Compound	Functional	Remark	Base-10 logarithm of an upper limit to the limiting high-pressure rate constant k_∞ in cm³ molecule⁻¹ s⁻¹ at 100 °C	Base-10 logarithm of an upper limit to the limiting high-pressure rate constant k_∞ in cm³ molecule⁻¹ s⁻¹ at 200 °C	Base-10 logarithm of an upper limit to the limiting high-pressure rate constant k_∞ in cm³ molecule⁻¹ s⁻¹ at 300 °C	Base-10 logarithm of an upper limit to the limiting high-pressure rate constant k_∞ in cm³ molecule⁻¹ s⁻¹ at 400 °C
gas-phase ligand-exchange reaction MoBr4 + BH3 → MoHBr3 + BH2Br	collision-limit rate theory on ωB97M-V//ωB97X-D3(BJ)	not checked against measurements; no saddle was found, and the real rate may be far lower	-10.8	-10.1	-9.7	-9.4